rock-salt NaI by r2SCAN+rVV10 → first-neighbor distance r(Na–I) 3.20 Å
Y3Mg2Sb3O14 (R-3m) by r2SCAN meta-GGA → first-neighbor distance r(Sb–O) 1.93 Å, first-neighbor distance r(Mg–O) 2.02 Å, first-neighbor distance r(Y–O) 2.28 Å
SrIrTeO6 (P312, no. 149) by r2SCAN meta-GGA → first-neighbor distance r(Te–O) 1.95 Å, first-neighbor distance r(Ir–O) 2.00 Å, first-neighbor distance r(Sr–O) 2.53 Å
SrRhTeO6 (P312) by r2SCAN meta-GGA → first-neighbor distance r(Te–O) 1.94 Å, first-neighbor distance r(Rh–O) 1.99 Å, first-neighbor distance r(Sr–O) 2.53 Å
TiCu2P (I41/amd, no. 141) by r2SCAN meta-GGA → first-neighbor distance r(Cu–P) 2.37 Å, first-neighbor distance r(Ti–P) 2.49 Å
CaAuAs (P63/mmc) by r2SCAN meta-GGA → first-neighbor distance r(Au–As) 2.55 Å, first-neighbor distance r(Ca–Au) 3.23 Å
TiWO4 (Cmmm, no. 65) by r2SCAN+U → first-neighbor distance r(Ti–O) 1.95 Å, first-neighbor distance r(W–O) 2.00 Å
HfPtAl (P-62c, no. 190) by r2SCAN meta-GGA → first-neighbor distance r(Pt–Al) 2.57 Å, first-neighbor distance r(Hf–Pt) 2.78 Å
Mg2SeS (P3m1) by r2SCAN meta-GGA → first-neighbor distance r(Mg–S) 2.45 Å, first-neighbor distance r(Mg–Se) 2.54 Å
Ag3Mg4F12 (Im-3, no. 204) by r2SCAN meta-GGA → first-neighbor distance r(Mg–F) 1.99 Å, first-neighbor distance r(Ag–F) 2.31 Å
NaNd2OsO6 (P21/c, no. 14) by r2SCAN meta-GGA → first-neighbor distance r(Os–O) 1.96 Å, first-neighbor distance r(Na–O) 2.26 Å, first-neighbor distance r(Nd–O) 2.34 Å
ZnAu2F8 (P21/c) by r2SCAN meta-GGA → first-neighbor distance r(Au–F) 1.90 Å, first-neighbor distance r(Zn–F) 2.00 Å